Computed values

wurtzite AlN [P63mc], Zr on Al's site next to interstitial H, charge +1, spin 1/2, about Cs symmetry, nucleus: Al with 4 N at 1.88 to 1.90 Å, 3.63 Å from the atom with the most spin by DD-PBE0 on HSE06 geometries (remark: this charge is never the stable one; the isotropic part lacks core polarization) => a_iso(²⁷Al) 8.40 MHz, ²⁷Al dipolar hyperfine coupling b (A∥ = a_iso + 2b) 0.84 MHz
alpha-Al2O3 [R-3c], Hf on Al's site next to Hf on Al's site, charge 0, spin 1, about Ci symmetry, nucleus: Al with 6 O at 1.84 to 2.01 Å, 3.57 Å from the atom with the most spin, mean of 2 alike by HSE06 (remark: the ground state is unsure; the isotropic part lacks core polarization) => a_iso(²⁷Al) 6.45 MHz, ²⁷Al dipolar hyperfine coupling b (A∥ = a_iso + 2b) 0.45 MHz